Computed values

Compound & Space group & Method & Hubbard-I f-to-conduction-band excitation energy [eV] \\
\hline
TaEuBa$_{2}$O$_{6}$ & I4/m & GGA-PBEsol & 7.2 \\
Sm7Cd6Si2 & Cmmm & GGA-PBEsol & 5.3 \\
monoclinic Am$_{2}$Mo$_{3}$Si$_{4}$ & P2$_{1}$/c, monoclinic & GGA-PBEsol & 2.5 \\
tetragonal Sm$_{2}$Mg$_{3}$Os & P4/mmm, tetragonal & GGA-PBEsol & 5.1 \\
Ba2EuSbO6 & R-3 & GGA-PBEsol & 8.1 \\
U2PN2 & P-3m1 & GGA-PBEsol & 2.7 \\
LaEuO2Se & I4mm & GGA-PBEsol & 8.0 \\
tetragonal LaEuO$_{2}$I$_{2}$ & P4mm, tetragonal & GGA-PBEsol & 8.4 \\
cubic Rb$_{2}$LiEuCl$_{6}$ & Fm-3m, cubic & GGA-PBEsol & 8.6 \\
trigonal U$_{7}$As$_{2}$N$_{10}$ & P-3m1, trigonal & GGA-PBEsol & 1.6 \\
cubic Ce$_{3}$Au$_{3}$Sb$_{4}$ & I-43d, cubic & GGA-PBEsol & 2.8 \\